Calculations on AsTeS₂ (space group P1) with r²SCAN+rVV10 yield a shortest As–S bond length of 2.27 Å and a shortest Te–S bond length of 2.40 Å.
Calculations on Pt2S3 (space group R-3m) with r²SCAN+rVV10 yield a shortest Pt–S bond length of 2.31 Å.
Calculations on Ga₂Te₅ (gallium telluride) (space group C2/m) with r²SCAN+rVV10 yield a shortest Ga–Te bond length of 2.57 Å and a Te–Te nearest-neighbor distance of 3.02 Å.
Calculations on LiNd₂OsO₆ (lithium neodymium osmium oxide) (space group P2₁/c) with r2SCAN meta-GGA yield a shortest Os–O bond length of 1.96 Å, a shortest Li–O bond length of 2.06 Å and a shortest Nd–O bond length of 2.36 Å.
With r²SCAN+U, we obtain for elpasolite Cs₂NaUCl₆ a shortest Na–Cl bond length of 2.74 Å, a shortest U–Cl bond length of 2.75 Å and a shortest Cs–Cl bond length of 3.88 Å.
Calculations on K₂UO₄ (potassium uranium oxide) (space group I4/mmm) with r2SCAN meta-GGA yield a shortest U–O bond length of 1.93 Å and a shortest K–O bond length of 2.68 Å.
Calculations on In₂SiS₃ (space group P1̄) with r²SCAN+rVV10 yield a shortest Si–S bond length of 2.08 Å and a shortest In–S bond length of 2.82 Å.
With r²SCAN+U, we obtain for PrMnGeO₅ (space group P1̄) a shortest Ge–O bond length of 1.74 Å, a shortest Mn–O bond length of 1.87 Å and a shortest Pr–O bond length of 2.36 Å.
Calculations on Tb₃Si₂O₆Cl₅ (space group C2/m) with r2SCAN meta-GGA yield a shortest Si–O bond length of 1.61 Å, a shortest Tb–O bond length of 2.23 Å and a shortest Tb–Cl bond length of 2.66 Å.
With r²SCAN+U, we obtain for SnMoF₅ (tin molybdenum fluoride) (space group C2/c) a shortest Mo–F bond length of 2.06 Å and a shortest Sn–F bond length of 2.15 Å.
With r2SCAN meta-GGA, we obtain for Ca2ZnTeO6 (space group R-3) a shortest Te–O bond length of 1.92 Å, a shortest Zn–O bond length of 2.08 Å and a shortest Ca–O bond length of 2.32 Å.
With r2SCAN meta-GGA, we obtain for Sr₂(NO₃)(OH)₃ (space group P6̄2m) a shortest H–O bond length of 0.96 Å, a shortest N–O bond length of 1.25 Å and a shortest Sr–O bond length of 2.62 Å.
With r2SCAN meta-GGA, we obtain for Gd2Hf2O7 (space group Fd-3m) a shortest Hf–O bond length of 2.07 Å and a shortest Gd–O bond length of 2.28 Å.
With r²SCAN+rVV10, we obtain for AgInSnSe₄ (silver indium tin selenide) (space group Imma) a shortest Ag–Se bond length of 2.58 Å, a shortest Sn–Se bond length of 2.69 Å and a shortest In–Se bond length of 2.74 Å.
With r2SCAN meta-GGA, we obtain for K2Al2Sb2O7 (space group P-3m1) a shortest Al–O bond length of 1.71 Å, a shortest Sb–O bond length of 1.95 Å and a shortest K–O bond length of 2.90 Å.
With r2SCAN meta-GGA, we obtain for ZnAlCr₄S₈ (zinc aluminum chromium sulfide) (space group F4̄3m) a shortest Al–S bond length of 2.29 Å, a shortest Zn–S bond length of 2.33 Å and a shortest Cr–S bond length of 2.40 Å.